Crystal	Symmetry	Case	Functional	net spin magnetic moment per cell [μ_B]	Maximum site-projected spin moment [μ_B]
GeBi2Te4	R-3m	Ti substituting for Bi, 1 in 8	DFT-LDA	1	0.880